Crystal, Space group, Functional, Mean U of the most electronegative anion's p shell by ACBN0 [eV]
stannite Cu2ZnSiTe4, I-42m, PBEsol with ACBN0's U's, 1.7
MnC4H2N8·6H2O, #2, PBEsol with ACBN0's U's, 4.1
BeCs2O2, #14, PBEsol with ACBN0's U's, 6.8